DFT results

[HSE06 hybrid DFT] Ga1 In2 N6 Sc3 (space group P2/m): calculated smallest direct gap = 1.696 eV
[DFT (PBEsol)] S4 Sn1 Zn2 (space group I4̄), with the lattice vectors of Zn₂SnSe₄ (remark: doubtful): mean electronic relative permittivity = 6.293, long-wavelength refractive index (mean over directions) = 2.509
[PBEsol+SOC] Co2 Fe1 Ge4 Mn1 Sc2 (space group C222) (remark: not the ground state): largest orbital moment on one atom, in size = 0.106 μB
[DFT (PBEsol)] Al2 Ta1 W1 (space group Cmmm) (remark: without LO-TO splitting): highest zone-center phonon frequency = 359 cm-1